Calculated properties

Within DFT (LDA), TeS2 in R-3m (remark: doubtful: it includes the strain energy of another functional's geometry) is found to have an energy relative to the C2 structure of -55.55 meV/atom.
Within HSE12s, MnSn4 in Fmmm, no. 69 is found to have a magnetic moment of 0.00 μB per atom.